First-principles data

FeSi2 (Cmce), (100) surface, ending in Fe over 4 Si, from the bulk band edges by r²SCAN -> electron affinity χ 3.49 eV
MgMo2O7 (magnesium dimolybdate) (P21/c), (100) surface plane, terminated by O over O and Mo, from the bulk band edges by r²SCAN -> electron affinity χ 5.58 eV